NaBeAs (P63/mmc) by r2SCAN => formation energy -0.54 eV/atom
Cs3LaSc2S6 (Cm) by vdW-DF3-opt1 => formation energy -1.95 eV/atom
ordered Ga0.5Al0.5N (R-3m), +2.4% axial strain in the [11-20] direction by HSE06 => calculated band gap 3.31 eV
YScGa2N4 (P4/mmm), on the lattice of YScIn2N4 by PBEsol => lowest optical phonon at the zone centre (negative if imaginary) -242.4 cm⁻¹
Cu2GeSSe2 (Imm2) by PBEsol => formation energy -0.26 eV/atom
Ti4MoAl3 (I4/mmm) by PET-OMat-S (machine-learned potential) => lowest optical phonon at the zone centre (negative if imaginary) 111.9 cm⁻¹
V2MoFe (F-43m) by MS2 => magnetic moment 0.01 μB/atom
La2Fe2Al2C (C2/m), ε_biax = +1.6% in the (001) plane, all other strains zero by r2SCAN (remark: without LO-TO splitting) => highest zone-center phonon 832 cm-1